Computed values

* N_O in low-density a-InGaZnO₄ (5.24 g/cm³), site: O, original coordination: 2 Ga (1.82, 1.89 Å) + 1 Zn (2.03 Å), Fermi level: CBM, reference states: ½N₂ and ½O₂: DD-PBE0 (remark: a learned potential made the glass; not checked against measurements, and a related check on crystals missed; a single hole may be bound too weakly; one site in one model) energy of formation for charge state 0 4.70 eV
* oxygen vacancy near the a-Al₂O₃/a-InGaZn₄O₇ interface, 0.2 Å from interface 2 in a-InGaZn₄O₇, coordinated by 1 Al, 1 In and 1 Zn, E_F at the a-InGaZn₄O₇ VBM, chemical potential referenced to O₂ molecules: DFT-r2SCAN (remark: one site in one model; not checked against measurements) formation energy for a defect charge of +1 2.83 eV, formation energy for a defect charge of 0 4.20 eV
* F on O's site in amorphous In-Ga-Zn oxide (In:Ga:Zn = 5:1:6), at an O site originally bonded to Zn at 1.97 Å, In at 2.05 Å, In at 2.12 Å, Zn at 2.33 Å, Fermi level at the conduction band minimum, against ½F2 and ½O2: HSE06 (relaxed in HSE06) (remark: a learned potential made the glass; not checked against measurements; one site in one model) energy of formation for charge state +1 -1.29 eV
* SiHF adsorbed on the Mo (110) facet: rev-vdW-DF2 (remark: this method missed its lab check) formation energy (gas-phase references: HF, SiH₄, H₂) -2.92 eV